Computed values

Within PBEsol, grain boundary diffusion of N along the Σ3(111)[11̄0] symmetric tilt boundary of fcc Cu (remark: the same calculation in r2SCAN missed its lab check) is found to have a relative energy of substitutional N, referenced to the most stable N state there of 0.92 eV and a relative energy of interstitial N, referenced to the most stable N state there of 0.00 eV.